Q: What does r2SCAN+U give for CaNi2F6 in P-31m?
A: The electric field gradient Vzz at Ca is -0.77 ×10²¹ V/m², the electric field gradient asymmetry η at the calcium nucleus is 0.00, the magnitude of e²qQ/h at the Ca site is 0.755 MHz, the highest Ca NQR frequency is 0.162 MHz, the electric field gradient Vzz at Ni is 0.21 ×10²¹ V/m² and the electric field gradient asymmetry η at the nickel nucleus is 0.00.

Task: estimate the r2SCAN+rVV10 result for RbAuTe₄ in C2/c, no. 15.
Answer: electric field gradient Vzz at Rb 4.01 ×10²¹ V/m², electric field gradient asymmetry η at the rubidium nucleus 0.30, magnitude of e²qQ/h at the Rb site 13.0 MHz and highest Rb NQR frequency 6.58 MHz

Q: What does r2SCAN give for Ir₃Te₂Se₄ in C2/m, no. 12?
A: The electric field gradient Vzz at Te is 32.4 ×10²¹ V/m² and the electric field gradient asymmetry η at the tellurium nucleus is 0.16.

Task: estimate the r2SCAN result for Y5Rh2In4 in Pbam.
Answer: electric field gradient Vzz at Rh 12.4 ×10²¹ V/m² and electric field gradient asymmetry η at the rhodium nucleus 0.82

Q: What does r2SCAN give for Cs₈HfMo₆O₂₄ in C2/m, no. 12?
A: The electric field gradient Vzz at Hf is -7.55 ×10²¹ V/m², the electric field gradient asymmetry η at the hafnium nucleus is 0.73, the magnitude of e²qQ/h at the Hf site is 615 MHz and the highest Hf NQR frequency is 124 MHz.

Task: estimate the r2SCAN+U+rVV10 result for BaMnCl₆ in C2/c, no. 15.
Answer: electric field gradient Vzz at Ba -2.68 ×10²¹ V/m², electric field gradient asymmetry η at the barium nucleus 0.14, magnitude of e²qQ/h at the Ba site 15.3 MHz, highest Ba NQR frequency 7.67 MHz, electric field gradient Vzz at Mn -1.96 ×10²¹ V/m² and electric field gradient asymmetry η at the manganese nucleus 0.12

Task: estimate the r2SCAN result for CaCu₂Al₉ in I4₁/amd, no. 141.
Answer: electric field gradient Vzz at Ca -0.25 ×10²¹ V/m², electric field gradient asymmetry η at the calcium nucleus 0.00, magnitude of e²qQ/h at the Ca site 0.242 MHz, highest Ca NQR frequency 0.052 MHz, electric field gradient Vzz at Cu -0.46 ×10²¹ V/m² and electric field gradient asymmetry η at the copper nucleus 0.94

Task: estimate the r2SCAN result for Cs₂AgMg₂F₇ in I4/mmm, no. 139.
Answer: electric field gradient Vzz at Cs 6.07 ×10²¹ V/m², electric field gradient asymmetry η at the cesium nucleus 0.00, magnitude of e²qQ/h at the Cs site 0.504 MHz, highest Cs NQR frequency 0.108 MHz, electric field gradient Vzz at Ag -0.051 ×10²¹ V/m² and electric field gradient asymmetry η at the silver nucleus 0.00

Q: What does r2SCAN+rVV10 give for Mg₂SnBr₆ in P3̄1m, no. 162?
A: The electric field gradient Vzz at Mg is 0.058 ×10²¹ V/m², the electric field gradient asymmetry η at the magnesium nucleus is 0.00, the magnitude of e²qQ/h at the Mg site is 0.278 MHz, the highest Mg NQR frequency is 0.083 MHz, the electric field gradient Vzz at Sn is 2.52 ×10²¹ V/m² and the electric field gradient asymmetry η at the tin nucleus is 0.00.

Q: What does r2SCAN give for K₄Tl₃ScO₈ in R3̄m, no. 166?
A: The electric field gradient Vzz at Tl is 12.1 ×10²¹ V/m², the electric field gradient asymmetry η at the thallium nucleus is 0.15, the electric field gradient Vzz at Sc is 2.11 ×10²¹ V/m², the electric field gradient asymmetry η at the scandium nucleus is 0.00, the magnitude of e²qQ/h at the Sc site is 11.2 MHz and the highest Sc NQR frequency is 2.40 MHz.

Task: estimate the r2SCAN result for Mg₃RhIn₃ in C2/m, no. 12.
Answer: electric field gradient Vzz at Rh -3.57 ×10²¹ V/m² and electric field gradient asymmetry η at the rhodium nucleus 0.56

Q: What does r2SCAN+U give for Ba₄UTi₃O₁₂ in I4/mmm, no. 139?
A: The electric field gradient Vzz at Ba is 6.79 ×10²¹ V/m², the electric field gradient asymmetry η at the barium nucleus is 0.13, the magnitude of e²qQ/h at the Ba site is 38.8 MHz and the highest Ba NQR frequency is 19.4 MHz.

Task: estimate the r2SCAN+U+rVV10 result for Rb2MnGeBr6 in Fm-3m.
Answer: electric field gradient Vzz at Rb 0.00 ×10²¹ V/m², electric field gradient Vzz at Mn 0.00 ×10²¹ V/m², electric field gradient Vzz at Ge -0.162 ×10²¹ V/m², electric field gradient asymmetry η at the germanium nucleus 0.00, magnitude of e²qQ/h at the Ge site 0.768 MHz and highest Ge NQR frequency 0.128 MHz

Task: estimate the r2SCAN result for CaPt₂Zn₂ in I4/mmm, no. 139.
Answer: electric field gradient Vzz at Ca 1.04 ×10²¹ V/m², electric field gradient asymmetry η at the calcium nucleus 0.00, magnitude of e²qQ/h at the Ca site 1.02 MHz and highest Ca NQR frequency 0.219 MHz

Q: What does r2SCAN give for LaMnGa₆ in P4/mmm, no. 123?
A: The electric field gradient Vzz at La is 6.43 ×10²¹ V/m², the electric field gradient asymmetry η at the lanthanum nucleus is 0.00, the magnitude of e²qQ/h at the La site is 32.0 MHz, the highest La NQR frequency is 6.87 MHz, the electric field gradient Vzz at Mn is -3.56 ×10²¹ V/m² and the electric field gradient asymmetry η at the manganese nucleus is 0.00.

Task: estimate the r2SCAN+U result for FeNb2O6 in P21/c.
Answer: electric field gradient Vzz at Fe 13.8 ×10²¹ V/m² and electric field gradient asymmetry η at the iron nucleus 0.70

Task: estimate the r2SCAN result for FrAmO2(NO3)3 in R-3c.
Answer: electric field gradient Vzz at Fr -8.60 ×10²¹ V/m², electric field gradient asymmetry η at the francium nucleus 0.00, electric field gradient Vzz at N 0.63 ×10²¹ V/m², electric field gradient asymmetry η at the nitrogen nucleus 0.34, magnitude of e²qQ/h at the N site 0.311 MHz and highest N NQR frequency 0.260 MHz

Q: What does r2SCAN give for YMg₁₁Ni in C2/m, no. 12?
A: The electric field gradient Vzz at Y is -0.74 ×10²¹ V/m², the electric field gradient asymmetry η at the yttrium nucleus is 0.63, the electric field gradient Vzz at Ni is -0.66 ×10²¹ V/m², the electric field gradient asymmetry η at the nickel nucleus is 0.71, the magnitude of e²qQ/h at the Ni site is 2.59 MHz and the highest Ni NQR frequency is 1.40 MHz.

Q: What does r2SCAN give for Ca₄Al₃Si in Pmm2, no. 25?
A: The electric field gradient Vzz at Si is 0.76 ×10²¹ V/m² and the electric field gradient asymmetry η at the silicon nucleus is 0.90.

Q: What does r2SCAN give for RbV2O6H in C2/c?
A: The electric field gradient Vzz at Rb is -4.85 ×10²¹ V/m², the electric field gradient asymmetry η at the rubidium nucleus is 0.80, the magnitude of e²qQ/h at the Rb site is 15.7 MHz, the highest Rb NQR frequency is 8.62 MHz, the electric field gradient Vzz at V is -3.87 ×10²¹ V/m² and the electric field gradient asymmetry η at the vanadium nucleus is 0.40.

Q: What does r2SCAN+rVV10 give for Y₆AlTe₂ in P6̄2m, no. 189?
A: The electric field gradient Vzz at Al is -2.48 ×10²¹ V/m², the electric field gradient asymmetry η at the aluminum nucleus is 0.00, the magnitude of e²qQ/h at the Al site is 8.80 MHz, the highest Al NQR frequency is 2.64 MHz, the electric field gradient Vzz at Te is -3.08 ×10²¹ V/m² and the electric field gradient asymmetry η at the tellurium nucleus is 0.00.

Task: estimate the r2SCAN result for MnCo2ZnN in P4/mmm.
Answer: electric field gradient Vzz at N -1.27 ×10²¹ V/m², electric field gradient asymmetry η at the nitrogen nucleus 0.00, magnitude of e²qQ/h at the N site 0.629 MHz and highest N NQR frequency 0.472 MHz

Task: estimate the r2SCAN result for HfCuGeAs in P4/nmm, no. 129.
Answer: electric field gradient Vzz at As 9.40 ×10²¹ V/m², electric field gradient asymmetry η at the arsenic nucleus 0.00, magnitude of e²qQ/h at the As site 70.7 MHz and highest As NQR frequency 35.3 MHz

Task: estimate the r2SCAN result for Sr₂GaSn₂ in C2/m, no. 12.
Answer: electric field gradient Vzz at Ga 1.25 ×10²¹ V/m², electric field gradient asymmetry η at the gallium nucleus 0.63, magnitude of e²qQ/h at the Ga site 5.17 MHz and highest Ga NQR frequency 2.75 MHz